{"compound": "ferroelectric orthorhombic HfO₂", "method": "derived from HSE06, and from the Bethe-Salpeter equation (on r²SCAN's bands, from G0W0's gap), with any spin-orbit correction", "photon energy of the first bright exciton, with its try's spin-orbit shift [eV]": 6.07}
{"compound": "C3H8ON2F", "space_group": "P1", "method": "derived from HSE06+D3, and from the Bethe-Salpeter equation (on r²SCAN's bands, from G0W0's gap), with any spin-orbit correction", "photon energy of the first bright exciton, with its try's spin-orbit shift [eV]": 7.29}
{"compound": "K₂TiSi₃O₉", "space_group": "R3", "method": "derived from the Bethe-Salpeter equation (on r²SCAN's bands, from G0W0's gap), with any spin-orbit correction", "photon energy of the first bright exciton, with its try's spin-orbit shift [eV]": 4.62}